DFT results

* α-cristobalite SiO2(101) at a hydroxyl coverage of 4.9 nm⁻² (one OH per silanol Si), reaction O-Ge(OMe)3* + Te(SiMe3)2 → O-Ge(OMe)2(Te(SiMe3))* + SiMe3(OMe) (ligand swap with a co-reactant; following O-H* + Ge(OMe)4 → O-Ge(OMe)3* + MeOH; the grafted Ge is bonded to one O of the surface), 1.63 nm² surface cell: r²SCAN+rVV10 (remark: so low a frequency is only rough) lower bound on the transition state's imaginary frequency 60 cm-1
* bare tetragonal SrTiO3(001), TiO2-ended, etch step *OH + *OH → *O + H2O(g) (H2O forming from OH and a neighbouring OH; once the site has reacted with 2 HCl), 1.21 nm² cell: r²SCAN+rVV10 lower bound on the transition state's imaginary frequency 487 cm-1
* GaN(10-10) surface with one NH2 bonded to each topmost Ga atom and one H to each topmost N atom, reaction N-GaMe2* + NH3 + NH3 → N-GaMe(NH2)* + CH4 + NH3 (co-reactant's ligand exchange; following N-H* + GaMe3 → N-GaMe2* + CH4; the grafted Ga is bonded to one N and one NH2 of the surface), 0.99 nm² surface cell: r²SCAN+rVV10 lower bound on the transition state's imaginary frequency 1171 cm-1
* (OH + H)/Si(100)-(2×1) at one pair per dimer with all OH along the same edge of the row, reaction O-H* + O-Ti(NMe2)3* → (O)2Ti(NMe2)2* + HNMe2 (later ligand exchange; following O-H* + Ti(NMe2)4 → O-Ti(NMe2)3* + HNMe2; the grafted Ti is bonded to one O of the surface), 1.18 nm² surface cell: r²SCAN+rVV10 (remark: the saddle covers only part of the step; so low a frequency is only rough) lower bound on the transition state's imaginary frequency 54 cm-1
* (111) surface of germanium with every outermost atom terminated by a single hydrogen atom, etch step (*Ge)GeH2Cl + H2O(g) → *GeH + GeH2Cl(OH)(g) (H2O breaking the last Ge-Ge back bond), 1.25 nm² supercell: r²SCAN+rVV10 (remark: so low a frequency is only rough) lower bound on the transition state's imaginary frequency 98 cm-1
* bare α-Al2O3(0001), reaction WCl5 → WCl4* + Cl* (dissociative adsorption), 1.37 nm² surface cell: r²SCAN+rVV10 (remark: so low a frequency is only rough) lower bound on the transition state's imaginary frequency 93 cm-1
* clean (10-10) surface of AlN, reaction AlCl3(g) → AlCl2* + Cl* (dissociative adsorption; AlCl2 goes to the N atom and Cl to the Al atom) at two top atoms that face each other across a trough (bare Al and bare N), 1.23 nm² surface cell: r²SCAN+rVV10 (remark: so low a frequency is only rough) lower bound on the transition state's imaginary frequency 58 cm-1
* otherwise H-covered Si(110), reaction SnH3* + H* → SnH2* + H2(g) (elimination from an adsorbed fragment; the group's H leaves with the other site's H) at two bonded surface atoms (Ge-SnH3 and Ge-H), 1.25 nm² cell: r²SCAN+rVV10 (remark: so low a frequency is only rough) lower bound on the transition state's imaginary frequency 100 cm-1